Computed values

- Mo₃Al (space group Pm3̄n), Au diffusion via vacancies, Mo-site substitutional–vacancy pair, vacancy also on the Mo site: r²SCAN Bader atomic charge of gold in the transition-state configuration -1.57 e, transition-state gold magnetic moment 0 μ_B, saddle-point relaxation volume 2.0 Å^3, d_min(Au-Mo) at the TS 2.63 Å, d_min(Au-Al) at the TS 2.63 Å
- TaN (space group P-6m2), Au migration by the interstitial mechanism: r²SCAN gold Bader net charge in the minimum-energy state -0.93 e, Au magnetic moment in the lowest-energy configuration 0.09 μ_B, relaxation volume in the lowest-energy state 28.6 Å^3, closest Au-N contact in the lowest-energy structure 2.04 Å, closest Au-Ta contact in the lowest-energy structure 2.42 Å
- niobium nitride (space group P6̄m2), additional atom of gold, occupying a N site after displacing its N atom: r²SCAN q_Bader(Au) -0.82 e, μ(Au) 0.07 μ_B, defect relaxation volume 28.1 Å^3, d_min(Au-N) 2.05 Å, d_min(Au-Nb) 2.43 Å